When HfCp(NMe2)3 adsorbed on Si0.5Ge0.5(100)-(2×1), with one Cl on each dimer atom (coverage 0.82 per nm², intact) is calculated with r²SCAN+rVV10 (remark: the gap nearly closes, so it's sensitive to the cell and method; one random arrangement of the alloy), the deformation energy of the surface is 0.01 eV, the deformation energy of the adsorbate is 0.03 eV, the interaction energy of the deformed adsorbate and surface is -0.64 eV and the nonlocal dispersion term of the adsorption energy is -0.48 eV.
When NH2 on Mo(321) (slab cell with a surface area of 1.11 nm²) is calculated with rev-vdW-DF2, the work function (0.9 per nm²) is 4.12 eV, the mean Bader charge per adsorbate (0.9 per nm²) is -0.51 e, the work function (3.6 per nm²) is 3.18 eV, the mean Bader charge per adsorbate (3.6 per nm²) is -0.51 e, the work function (5.4 per nm²) is 2.84 eV and the mean Bader charge per adsorbate (5.4 per nm²) is -0.50 e.
We ran scalar-relativistic Hartree-Fock on an isolated Xe⁰–Re⁰ atom pair (lowest state found, referenced to the free atoms) (remark: not checked against measurements; lacks spin-orbit coupling, which matters here) and found that its interaction energy (3.25 Å apart) is 0.527 eV, its interaction energy (3.5 Å apart) is 0.316 eV and its interaction energy (3.75 Å apart) is 0.188 eV.
When the reaction O-H* + Hf(NMe2)4 → O-Hf(NMe2)3* + HNMe2 (Hf(NMe2)4 = tetrakis(dimethylamido)hafnium) at a full inhibitor layer of butanal (bound by butanal + H* → C4H9O*; 3.0 per nm²), less one molecule per cell, on hydroxylated monoclinic ZrO2(-111), with 4.5 bridging OH per nm² (1.33 nm² cell) is calculated with r²SCAN+rVV10 (remark: not checked against measurements; an unconfirmed saddle), the transition-state energy (relative to the separated reactants) is -1.63 eV, the activation barrier (from the adsorbed state) is 0.45 eV and the shift of the transition-state energy by the inhibitor (inhibited less uninhibited surface, each at its best site) is 0.84 eV.
When Cl in place of one Si atom in the top plane of the Si/Ti-terminated C54-TiSi2(131) surface (axes a < b < c, Cl relaxes off the site) is calculated with rev-vdW-DF2 (remark: this method missed its lab check on pure metals), the substitution energy (Cl taken from gaseous HCl minus ½ H2, Si returned to solid Si) is -1.62 eV and the segregation energy (from the like site 4.6 Å deep, negative if this site is favored) is -3.17 eV.
When an isolated pair of neutral O and Ta atoms (lowest electronic state found, head-on collision, by centre-of-mass energy) is calculated with scalar-relativistic LDA (remark: not checked against measurements; lacks spin-orbit coupling, which matters here), the distance of closest approach (at 1 eV) is 1.260 Å, the distance of closest approach (at 3 eV) is 1.236 Å, the distance of closest approach (at 10 eV) is 1.167 Å, the distance of closest approach (at 30 eV) is 1.045 Å and the distance of closest approach (at 100 eV) is 0.856 Å.
We ran a collision-limit estimate on ωB97M(2)//PBE0-D3(BJ) on the gas-phase reaction MgCp(NiPr2) → MgCp + NiPr2 (remark: not checked against measurements) and found that its log10 of an upper bound on the high-pressure rate constant in s⁻¹ (200 °C) is -13.7, its log10 of an upper bound on the high-pressure rate constant in s⁻¹ (300 °C) is -8.0 and its log10 of an upper bound on the high-pressure rate constant in s⁻¹ (400 °C) is -4.0.
When an isolated Cl⁰–Ni⁰ atom pair (lowest state found, head-on (180° c.m. scattering), c.m. energies) is calculated with scalar-relativistic PBE0 (remark: not checked against measurements), the distance of closest approach (at 1000 eV) is 0.4839 Å and the distance of closest approach (at 3000 eV) is 0.3244 Å.
When the (V_{In}–Ga_{In}) defect complex in bixbyite indium oxide (Ia-3, cubic) (charge 0, spin 1/2, on the In site with 6 O at a mean 2.19 Å and the In site with 6 O at a mean 2.19 Å, about C1 symmetry, nucleus: O with 4 In at 2.17 to 2.23 Å, 3.6 Å from the atom with the most spin) is calculated with PBEsol on HSE06 geometries, the isotropic ¹⁷O hyperfine coupling a is -4.95 MHz, the axial ¹⁷O hyperfine coupling b (A∥ = a + 2b) is -4.44 MHz, the quadrupole coupling eQVzz/h of ¹⁷O is -1.14 MHz and the net spin on the atom (in its Voronoi cell) is 0.026 electrons.
We ran LAK on r²SCAN geometries on a Ga atom (bonded to 4 O at 1.79 to 1.92 Å) in low-density a-InGaZnO4 (ρ = 5.53 g/cm³) (defect-free quenched configuration #6) (remark: such values missed their lab check; a learned potential made the glass) and found that its quadrupole coupling C_Q of ⁷¹Ga is -23.5 MHz.
When TaH2F3⁺(g) dissociating from its rearranged geometry to TaH2F2⁺(g) and F(g) is calculated with ωB97M-V//ωB97X-D3(BJ) (remark: not checked against measurements), the dissociation energy at 0 K is 4.79 eV.
When Si on Al's site next to interstitial H in α-Al2O3 (R-3c) (charge +1, spin 1/2, about C1 symmetry) is calculated with r²SCAN on HSE06 geometries (remark: this charge is never the stable one), the net spin on all the Al atoms is 0.01 electrons, the net spin on all the H atoms is 0.66 electrons, the net spin on all the O atoms is 0.33 electrons and the net spin on all the Si atoms is 0.00 electrons.
We ran r²SCAN with HSE06 band edges + a hydrogenic model with r²SCAN's band mass on Si_{Cu} in cuprite cuprous oxide (remark: spin-orbit coupling matters here, and is left out) and found that its transition level above valence band (+1/0) is 1.88 eV and its transition level below conduction band (+1/0) is 0.15 eV.
When gaseous HfCp(NMe2)3 (name: (cyclopentadienyl)tris(dimethylamido)hafnium) is calculated with ωB97X-D3(BJ), the zero-point energy is 9.005 eV.
When rhombohedral magnesium nickel phosphide (Mg2Ni3P) (R-3m, rhombohedral) is calculated with RPBE + Boltzmann transport (remark: the same calculation in r2SCAN missed its lab check), the phonon-limited resistivity at 673 K (along a) is 69.5 μΩ cm, the phonon-limited resistivity at 673 K (along c) is 26.1 μΩ cm and the phonon-limited resistivity at 673 K (averaged over directions) is 44.7 μΩ cm.
When the gas-phase dissociative ionization e⁻ + Ir(acac)2 → Ir(acac) + acac⁺ (rearranged) + 2 e⁻ (acac: acetylacetonato) is calculated with r²SCAN-D4//ωB97X-D3(BJ) (remark: not checked against measurements), the thermochemical threshold energy at 0 K is 13.56 eV.
We ran rev-vdW-DF2 on the band of the umbrella of CH3 bonded to C (mixed with the wag of CH2 bonded to C and N; 4 modes per cell) at the reacting site after the step N-H* + Hf(NEtMe)4 → N-Hf(NEtMe)3* + HNEtMe on β-Si3N4(0001) surface terminated with 6.0 NH2 and 6.0 NH per nm² (1.5 nm² per periodic cell) (remark: not checked against measurements; the product may have lower forms) and found that its infrared intensity (per cell, field normal to the surface) is 9.1 km/mol.
When the dissociative attachment process e + CF2Br2 → Br⁻ + CF2Br in the gas phase is calculated with ωB97M-V//ωB97X-D3(BJ) (remark: not checked against measurements), the thermochemical threshold energy at 0 K is -0.52 eV.
When a Zn atom (bonded to 4 O; 3.46 Å from the defect) at an O vacancy (charge 0; the missing O was bonded to 1 Ga and 3 Zn; nearest metals Zn at 1.5 Å, Ga at 1.7 Å, Zn at 2.0 Å, Zn at 3.1 Å and Zn at 3.2 Å) in amorphous Ga-Zn oxide (Ga:Zn = 1:2) is calculated with LAK on r²SCAN geometries (remark: such values missed their lab check; a learned potential made the glass), the quadrupole coupling C_Q of ⁶⁷Zn is 17.9 MHz.
We ran B2GP-PLYP-D3(BJ)//ωB97X-D3(BJ) on the gas-phase dissociative ionization e⁻ + SiH3(CH2Ph) → SiH2(CH2Ph)⁺ (rearranged) + H + 2 e⁻ (remark: not checked against measurements) and found that its thermochemical threshold energy at 0 K is 10.21 eV.
We ran harmonic transition-state theory on rev-vdW-DF2 on the reaction Ru(EtCp)(dmpd)* → Ru(CH3C(CH2)CHC(CH2)CH2)(EtCp)* + H* on Ru(10-15) (dmpd: 2,4-dimethylpentadienyl) (remark: this method missed its lab check on barriers; the barrier may be far too high, as the path may not begin at the reactant's lowest pose) and found that its log10 of the forward rate constant in s⁻¹ (200 °C) is 3.0, its log10 of the forward rate constant in s⁻¹ (300 °C) is 4.7, its log10 of the forward rate constant in s⁻¹ (400 °C) is 6.0, its log10 of the backward rate constant in s⁻¹ (300 °C, per site at unit coverages) is -8.3 and its log10 of the reaction probability per collision from the gas (300 °C) is 0.0.
We ran r²SCAN on O vacancy in the vicinity of the a-SiO2/a-ZrO2 interface (0.3 Å into the amorphous ZrO2 from interface 1, total charge +2, reaction: H in the O vacancy + H on a nearby anion → the vacancy + H2) (remark: one path at one site in one model; the reactants have a lower arrangement; not checked against measurements) and found that its forward barrier is 1.69 eV and its reaction energy (final less initial state) is 0.06 eV.
When nucleophilic cleavage of the Ge–O bond in Ge(OH)3-OH by aqueous F⁻ (explicit solvation by 3 further H2O, 1 mol dm⁻³ etchant, by an associative mechanism) is calculated with PBE0-D3(BJ)/SMD//B3LYP-D4 (remark: this method missed its lab check), the Gibbs energy barrier at 25 °C (largest rise from the reactants or any minimum reached first) is 66.6 kJ/mol and the log10 of the Eyring rate per bond in s⁻¹ (25 °C, 1 mol/L of etchant) is 1.1.
We ran rev-vdW-DF2 on SiBrN(CH3)2* → SiN(CH3)2* + Br* on the Si-terminated TaSi2(10-12) surface (remark: not checked against measurements) and found that its reaction energy (each species adsorbed separately) is -0.17 eV.
We ran PBEsol ΔSCF on r²SCAN+rVV10 geometries on an N atom (in C8H26N4Zr; bonded to H, 2 C and Zr; donating an H bond to O) of reacted Zr(NMe2)4 (turned into C8H26N4Zr (with H2 from the slab, on O)) on (101) surface of α-cristobalite SiO2 with a single-silanol density of 4.9 nm⁻² (adsorbed at a surface density of 0.61 × 10¹⁴ per cm²) (remark: not checked against measurements; other products may be lower) and found that its core-level N 1s binding-energy shift (relative to N bonded to 2 C and Zr in gaseous Zr(NMe2)4) is 1.67 eV.
When the gas-phase reaction As(SiH3)Cl2 → AsCl2 + SiH3 is calculated with ωB97M(2)//PBE0-D3(BJ), the bond dissociation enthalpy at 298 K is 241.3 kJ/mol.
When the (41-51) twin interface in MoP (WC type) is calculated with r²SCAN (remark: not checked against measurements), the work of separation to the crystal's plain, relaxed faces is 2.97 J/m² and the work of cleaving the perfect crystal on the boundary's planes is 4.89 J/m².
We ran r²SCAN+rVV10 on Au grown pseudomorphically on Ag(110) (remark: this method missed its lab check on wetting) and found that its energy per atom to add monolayer 1 from the unstrained bulk metal (negative if it wets) is -0.12 eV, its energy per atom to add monolayer 2 from the unstrained bulk metal is 0.02 eV, its energy per atom to add monolayer 3 from the unstrained bulk metal is 0.03 eV, its change in surface energy from the first monolayer, against the bulk metal is -0.16 J/m², its binding energy per atom of the first monolayer against free atoms (positive if bound) is 3.94 eV and its energy per atom to bury the first monolayer under the substrate's top layer is -0.08 eV.
We ran r²SCAN+rVV10 on Pca2₁ HfO2 with Sc on 9.38% and P on 9.38% of the cation sites (0 GPa, Hf26Sc3P3O64 quasirandom supercell, single configuration, single domain, 1-axis on the long axis, 3-axis on the polarization vector as defined from cubic fluorite) (remark: not checked against measurements) and found that its elastic constant C11 is 265 GPa, its elastic constant C22 is 295 GPa, its elastic constant C33 is 328 GPa, its elastic constant C23 is 124 GPa, its elastic constant C13 is 85 GPa and its elastic constant C12 is 91 GPa.
When an O atom (neighbours Ga at 1.82 Å (which has 4 O), Zn at 1.92 Å (4 O), Zn at 1.95 Å (3 O); 3.47 Å from the defect) at an O vacancy (charge 0; the missing O was bonded to 2 In and 2 Zn; nearest metals Zn at 1.7 Å, In at 2.2 Å, In at 2.6 Å, Zn at 3.0 Å and Ga at 3.1 Å) in amorphous In-Ga-Zn oxide (In:Ga:Zn = 1:1:2) (1 eV broadening, energy scale calibrated to ZnO's measured peak) is calculated with r²SCAN with a full core hole (remark: not checked against measurements; a learned potential made the glass), the peak cross-section of the O K-edge absorption (1st of 2 peaks) is 0.87 Mb and the peak cross-section of the O K-edge absorption (2nd of 2 peaks) is 1.02 Mb.
When Sn on Ga's site with added H near the interface of amorphous Al2O3 on amorphous InGa3Zn2O8 (6.3 Å into the amorphous InGa3Zn2O8 from interface 1) is calculated with HSE06 (remark: one site in one model; shallow levels aren't counted; includes a wider rearrangement of the stack; its depth differs with its charge), the stable charge across the gap of amorphous InGa3Zn2O8 is 2 e.
When the gas-phase dissociative ionization e⁻ + NbBr5 → NbBr4 + Br⁺ + 2 e⁻ is calculated with ωB97M-V//ωB97X-D3(BJ) (remark: not checked against measurements; far from the other functionals), the thermochemical threshold energy at 0 K is 13.59 eV.